{"compound": "C20H16N6O8S2", "space_group": "P-1, triclinic", "method": "r2SCAN+rVV10", "distance between the nearest carbon and sulfur atoms [Å]": 1.73}
{"compound": "Co3Ni", "space_group": "R-3m, rhombohedral", "method": "r2SCAN", "spectral width of the hyperbolic regime [eV]": 0.00, "average interband ε₂ between 800 and 2500 nm": 38}